Compound; Case; Functional; Mean length of the bonds involved in the stretch [Å]
α-cristobalite SiO2(101) with 4.9 single silanols per nm²; "band of the O-H stretch of weakly hydrogen-bonded OH bonded to Si (the higher in wavenumber of 2 such; one mode per cell) at the reacting site before the step O-HfI3* + NH3 → O-HfI2(NH2)* + HI (earlier: HfI4 binds at O-H and loses I as HI), 1.6 nm² cell"; PBEsol; 0.977